Computed values

amorphous-phase GeSe₂, reaction Se-Se + H2S → Se-SH + H-Se of one molecule with one Se-Se bond, at one 2.34 Å bond picked for a low transition state, with the attacked Se bonded to 1 Se and 1 Ge, and the leaving Se to 1 Se and 1 Ge at an angle of 102° to the bond, in the product | r²SCAN+rVV10 (remark: a learned potential made the glass) | q_Bader(attacked Se) -0.08 e | q_Bader(leaving Se) -0.21 e | QTAIM charge of the molecule's S atom -0.12 e | QTAIM charge of the transferred H atom -0.02 e
amorphous-phase As₂Se₃, reaction Se-Se + HF → Se-F + H-Se of one molecule with one Se-Se bond, at one 2.35 Å bond picked for a low transition state, with the attacked Se bonded to 1 Se and 1 As, and the leaving Se to 1 Se and 1 As at an angle of 92° to the bond, before the molecule comes | r²SCAN+rVV10 (remark: a learned potential made the glass) | q_Bader(attacked Se) -0.16 e | q_Bader(leaving Se) -0.16 e